The (10-11) surface of Nb2O3 (R-3) (12.5 Å film) was studied in r2SCAN+D3(BJ)-ATM, where its VBM depth below vacuum equals 4.56 eV.
Within GGA-PBEsol, the (010) surface of Ba3NF3 (P21/m) (4.0 Å film) is found to have a VBM depth below vacuum of 2.34 eV.
The (100) surface of Rb2MgHF3 (Immm) (8.1 Å film) was studied in MS0, where its VBM depth below vacuum equals 4.69 eV.
Within HISS, the (001) facet of NaRuBi2O6 (P21/c) (12.0 Å film) (remark: not the ground state; doubtful: this k-mesh is coarse for a metal) is found to have a VBM depth below vacuum of 5.68 eV.
The (010) facet of Ag2SiSe3 (P21/c) (6.9 Å film) was studied in GGA-PBEsol, where its VBM depth below vacuum equals 5.43 eV.
A sheet of Ga2SeS (R3m) (2 layers) was studied in rev-vdW-DF2 (remark: doubtful), where its VBM depth below vacuum equals 5.65 eV.
The (010) facet of scotlandite (PbSO3) (8.0 Å film) was studied in HSE06@PBE, where its VBM depth below vacuum equals 6.77 eV.
Within DFT-LDA, a sheet of In2Te5 (C2/m) (2 layers) is found to have a VBM depth below vacuum of 5.09 eV.
The (11-20) facet of BeCd4SSe4 (R3m) (4.1 Å film) was studied in HSE06 hybrid DFT, where its VBM depth below vacuum equals 6.52 eV.
Within MS-B86bl, the (100) facet of CsAgBr2 (P4/nmm) (10.4 Å film) is found to have a VBM depth below vacuum of 5.29 eV.
The (11-20) facet of AgCuF6 (R-3) (7.9 Å film) was studied in HSE06 hybrid DFT, where its VBM depth below vacuum equals 10.22 eV.
The (010) facet of CuAlSeTe (Cc) (8.2 Å film) was studied in mTASK, where its VBM depth below vacuum equals 4.98 eV.
The (100) facet of Rh2O3(II)-type Ga2O3 (14.7 Å film) was studied in HISS, where its VBM depth below vacuum equals 8.14 eV.
Within HISS, the (100) facet of MgTl2SiTe4 (I-42m) (4.2 Å film) is found to have a VBM depth below vacuum of 5.93 eV.
Within PBEsol+D3(BJ), a sheet of CdSbO2F (P21/m) (2 layers) is found to have a VBM depth below vacuum of 6.20 eV.
The (010) facet of MgZn2S3 (Imm2) (5.8 Å film) was studied in WC, where its VBM depth below vacuum equals 6.39 eV.